Computed values

The (110) surface of Li2O (P42/mnm) (12.1 Å film) was studied in hybrid DFT (HSE06), where its ionization potential equals 4.02 eV.